Calculations on splitting of CH2NH* into CH2* + NH* on the mixed cobalt/silicon-terminated CoSi2(110) surface with RPBE//rev-vdW-DF2 (remark: not checked against measurements) yield a reaction energy at infinite separation of the adsorbed species of -0.63 eV. With r2SCAN ΔSCF on r2SCAN+rVV10 geometries, we obtain for a B atom (bonded to 3 C, and to N of the surface) of intact adsorbed BMe3 on clean TiN(100) surface (0.86 nm⁻² coverage) (remark: not checked against measurements) an initial-state part of the B 1s shift (relative to B bonded to 3 C in gaseous BMe3, after adding the adsorbate-free surface's work function) of -0.09 eV.